Computed values

1. amorphous Hf2Si2O5N2, reaction Si-N + HBr → Si-Br + H-N of one molecule with one Si-N bond, at one 1.75 Å bond picked for a low transition state and as typical, with the attacked Si bonded to 2 O and 2 N, and the leaving N to 3 Si at angles of 110° and 120° to the bond: rev-vdW-DF2 on r²SCAN+rVV10 geometries (remark: the same calculation in r2SCAN+rVV10 missed its lab check on reaction energies; a learned potential made the glass; other bonds change too; the search is unsure in glasses with a metal; the attacked bond doesn't fully break) reaction energy ΔE referenced to the isolated molecule and the bare glass, negative if favorable 1.01 eV
2. reaction SiH3CH3* → CH3* + SiH3* on Si-terminated NiSi2(111) precovered with 5.2 CH3 per nm², surface cell area 1.15 nm²: optB88-vdW//rev-vdW-DF2 (remark: not checked against measurements) reaction energy with each species adsorbed separately -0.34 eV
3. reaction WCl6* + H* → WCl5* + HCl* on the W(110) surface: rev-vdW-DF2 (remark: this method puts whole depositions too far uphill) reaction energy with each species adsorbed separately -1.59 eV
4. amorphous phase of HfAl2O5, reaction Hf-O + NH3 → Hf-NH2 + H-O of one molecule with one Hf-O bond, at one 1.95 Å bond in a linkage with Hf–O–Al angle 161°, chosen for a low saddle-point energy, nearest neighbours 6 O for the attacked Hf and 1 Al plus 1 Hf for the leaving O: r²SCAN+rVV10 (remark: this method missed its lab check on reaction energies; a learned potential made the glass; other bonds change too; the search is unsure in glasses with a metal; the attacked bond doesn't fully break; includes a lasting rearrangement of the glass) reaction energy ΔE referenced to the isolated molecule and the bare glass, negative if favorable 0.17 eV
5. SiH4(a) → SiH3(a) + H(a) on the Ru(0001) surface with a preadsorbed fluorine density of 11.8 atoms/nm², surface cell area 1.02 nm²: RPBE//rev-vdW-DF2 (remark: not checked against measurements; an adsorbed state may be short-lived) reaction energy with each species adsorbed separately -0.15 eV
6. reaction TaCp(NH)* → Ta(Cp)* + NH* on N-terminated ε-TaN(10-11): optB88-vdW//rev-vdW-DF2 (remark: this method puts whole depositions too far uphill) reaction energy with each species adsorbed separately 0.00 eV
7. the reaction H2* → 2 H* on Si-terminated Mo3Si(110) precovered with 8.9 Si per nm², 1.35 nm² cell: rev-vdW-DF2 (remark: not checked against measurements) reaction energy with each species adsorbed separately -0.73 eV
8. amorphous Si2N2O terminated with 1.7 NH2, 3.4 OH and 3.4 NH groups per nm², etch step (*NH)2(*O)SiF + HCl(g) → (*NH)2SiClF + *OH (HCl breaking the Si-O back bond), Si–F = 1.59 Å, Si–O = 1.64 Å and Si–N = 1.69/1.71 Å at the reacting Si before scission of its 1.64 Å bond, 1.18 nm² supercell: rev-vdW-DF2//r²SCAN+rVV10 (remark: not checked against measurements; its edge-sharing tetrahedra may be unusually reactive; one patch of a glass that a learned potential made; one site of one small amorphous model; the surface is metastable, as it has a lower form) reaction energy from separated reactants to product -0.15 eV
9. chlorine-covered germanium (001) 2×1 surface, reaction SiH2(g) + Cl* → SiH2Cl* (insertion in a surface bond) at a surface Ge atom, 2.56 nm² surface cell: rev-vdW-DF2//r²SCAN+rVV10 (remark: not checked against measurements; a structure isn't fully relaxed; other bonds change too) reaction energy relative to the separated reactants -3.09 eV
10. the reaction HCOOH* → HCO* + OH* on Mo(110) precovered with 2.7 CH2CHCH2 per nm², 1.12 nm² cell: optB88-vdW//rev-vdW-DF2 (remark: not checked against measurements) reaction energy with each species adsorbed separately -1.45 eV
11. N2O* → N2* + O* on Ir(111) precovered with 1.9 hfac nm⁻², 1.61 nm² cell, hfac: hexafluoroacetylacetonate: rev-vdW-DF2 (remark: not checked against measurements) reaction energy with each species adsorbed separately -2.14 eV
12. the reaction Me-amd* → CH3NC(CH3)NCH2* + H* on Co(0001), Me-amd: N,N'-dimethylacetamidinate: RPBE//rev-vdW-DF2 (remark: not checked against measurements) reaction energy with each species adsorbed separately 0.08 eV
13. reaction Al(dmap)Cl* → AlCl* + dmap* on Al-terminated Ni2Al3(10-11), dmap: 1-dimethylamino-2-propoxide: rev-vdW-DF2 (remark: this method puts whole depositions too far uphill) reaction energy with each species adsorbed separately -0.03 eV
14. decomposition of chemisorbed or physisorbed CHCHCHCHCHC to surface-bound CCHCHCHCHC and H on Al/Ru-terminated RuAl(110): optB88-vdW//rev-vdW-DF2 (remark: not checked against measurements) reaction energy with each species adsorbed separately -0.24 eV
15. otherwise clean GaSb(110) surface, reaction Ga(CH3)2* → GaCH3* + CH3* (decomposition of an adsorbed fragment; the group's CH3 moves to a surface Ga atom that is three or more bonds from its site, and its Ga atom bonds to a surface Sb atom that is two bonds from its site) at two bonded surface atoms (Ga-CH3 and Sb-Ga(CH3)2), 1.58 nm² surface cell: HSE06-D3(BJ)//r²SCAN+rVV10 (remark: not checked against measurements) reaction energy ΔE 0.65 eV, ΔE_r to the product at the lowest-energy site found 0.24 eV
16. reaction Ti(N(CH3)2)3(Cp)* + H* → Ti(N(CH3)2)2(Cp)* + HN(CH3)2* on Si/Ti-terminated C54-TiSi2(131) (axes a < b < c): rev-vdW-DF2 (remark: this method puts whole depositions too far uphill; an adsorbate's ring lies on the surface, and has nearly left its metal) reaction energy with each species adsorbed separately -2.41 eV
17. the reaction CH3CHO* → CH3CO* + H* on Al-terminated NiAl(100): RPBE//rev-vdW-DF2 (remark: not checked against measurements) reaction energy with each species adsorbed separately -0.24 eV
18. decomposition of adsorbed SiF3CH3 to adsorbed CH3 and adsorbed SiF3 on Co/Si-terminated CoSi2(110): RPBE//rev-vdW-DF2 (remark: not checked against measurements) reaction energy with each species adsorbed separately 0.07 eV
19. conversion of surface-bound cyclo[CCH(O)CH2CH2CHCHCH2CH2] to cyclo[CCH(O)CH2CH2CCHCH2CH2] by O adatoms, with OH* as co-product, on Rh(100): RPBE//rev-vdW-DF2 (remark: not checked against measurements) reaction energy with each species adsorbed separately -0.30 eV
20. amorphous MgSiO3, reaction Mg-O + NH3 → Mg-NH2 + H-O of one molecule with one Mg-O bond, at one 1.96 Å bond picked as typical, with the attacked Mg bonded to 4 O, and the leaving O to 1 Si and 3 Mg at angles of 90°, 95° and 156° to the bond: r²SCAN+rVV10 (remark: this method missed its lab check on reaction energies; a learned potential made the glass; other bonds change too; the search is unsure in glasses with a metal; the attacked bond doesn't fully break) reaction energy ΔE referenced to the isolated molecule and the bare glass, negative if favorable 1.32 eV
21. decomposition of adsorbed Al(CH3)F to adsorbed AlF and adsorbed CH3 on the Pt(111) surface: rev-vdW-DF2 (remark: this method puts whole depositions too far uphill; a bond is so stretched that an adsorbate may be little more than its pieces) reaction energy with each species adsorbed separately -0.37 eV
22. porous organosilicate glass (SiCOH) with two methyl groups to three Si (modelled as Si27C18O45H54), reaction Si-O + H2S → Si-SH + H-O of one molecule with one Si-O bond, mean over 3 typical bonds: r²SCAN+rVV10 (remark: this method missed its lab check on reaction energies; the glass is a bond-switching model) reaction energy ΔE referenced to the isolated molecule and the bare glass, negative if favorable 0.82 eV
23. β-Si3N4(0001) terminated with 6.0 NH2/nm² and 6.0 NH/nm², etch step (*N)2(*NH)SiF + HF(g) + HF(g) → (*N)2SiF2···*NH2 + HF(g) (HF adding across the Si-N back bond (to *NH), with a second HF as the proton's relay), 1.50 nm² surface cell: ωB97M-V//r²SCAN+rVV10 (remark: not checked against measurements) ΔE_r from isolated reactants to desorbed products 0.21 eV, reaction energy from the separated reactants to the adsorbed products, before desorption -0.48 eV, reaction energy of the product desorption step 0.69 eV
24. amorphous SiO2 with 4.1 OH per nm², etch step (*O)SiF3 + HF(g) + NH3(g) → *OH + NH3(g) + SiF4(g) (HF breaking the last Si-O back bond, with NH3 as the proton's relay; once the site has reacted with 1 HF), at a site where one Si atom starts bonded to F at 1.56, F at 1.57, F at 1.57, O at 1.59 Å, 1.45 nm² cell: r²SCAN+rVV10 (remark: not checked against measurements; one patch of a glass that a learned potential made; one site of one small amorphous model; the product is barely a minimum; the surface is metastable, as it has a lower form) reaction energy from the separated reactants to the adsorbed products, before desorption -1.17 eV